Calculations on t-phase Hf0.5Zr0.5O2 (space group P42/nmc) with 6.25 cation% Al and 6.25 cation% P (stress-free, one quasi-random Hf14Zr14Al2P2O64 cell) with r²SCAN+rVV10 (remark: the tetragonal cell is distorted, and is tetragonal only on average) yield a mean Z* of Al of 3.21 e, a mean Z* of Hf of 5.21 e, a mean Z* of Zr of 5.31 e, a mean Z* of P of 4.10 e and a mean Z* of O of -2.53 e.